Compound; System; Method; Remark; Quadrupole coupling C_Q of ¹⁷O [MHz]; Field-gradient asymmetry η
InGaZnO4 (amorphous, quench rate = 3 K/ps); "O atom (bonded to 1 In and 3 Ga; 2.76 Å from the defect) at an O vacancy holding one H (charge +1; as H on metal; the missing O was bonded to 3 In and 1 Zn; nearest metals In at 2.1 Å, In at 2.1 Å, In at 2.5 Å, Zn at 2.7 Å and Ga at 3.1 Å)"; r²SCAN; "such values missed their lab check; a learned potential made the glass"; 2.65; 0.43